First-principles data

triclinic ordered TiPtSe₀.₅S₁.₅Te₂ (P1, #1) by rev-vdW-DF2 (remark: doubtful: it relaxed to a cell whose proportions differ from the given one's by over 8%) => density of states within about 0.4 eV of the Fermi energy 0.292 states/eV per atom, ΔE_mix vs. Cm TiPtSe₂Te₂ and Cm TiPtS₂Te₂ -5.362 meV atom⁻¹
tetragonal Nb₃Mo₂ (I4/mmm, #139), Fe-for-Mo substitution (Fe(Mo)), 1 out of 10 by r2SCAN => density of states within about 0.4 eV of the Fermi energy 0.696 states/eV per atom
tetragonal BaMnIrAs₂ (I4̄m2, #119), neutral Ba vacancy (V(Ba)), 25-atom supercell by PBEsol (remark: not the ground state) => density of states within about 0.4 eV of the Fermi energy 0.643 states/eV per atom, spin polarization near E_F -19.49 %, net spin magnetization integrated over the cell 10.83 μ_B, largest atomic spin magnetic moment 2.485 μ_B
tetragonal ZrNi₅As (P4/mmm, #123), neutral Ni vacancy (V(Ni)) (12-fold site), 28-atom supercell by optB86b-vdW => density of states within about 0.4 eV of the Fermi energy 0.473 states/eV per atom
tetragonal Cd₃NiAu₂ (P4/mmm, #123) by PBEsol => density of states within about 0.4 eV of the Fermi energy 0.389 states/eV per atom
rhombohedral Y₈ZnP₃Te₄ (R3̄m, #166) by HISS => density of states within about 0.4 eV of the Fermi energy 0.309 states/eV per atom
orthorhombic MgScPd₅Pt (I2₁2₁2₁, #24) by LDA => density of states within about 0.4 eV of the Fermi energy 0.840 states/eV per atom
orthorhombic Y₄Pd₃Ge (Pmm2, #25), neutral Pd vacancy (V(Pd)) (site 2 of 3), 32-atom supercell by PBEsol => density of states within about 0.4 eV of the Fermi energy 0.731 states/eV per atom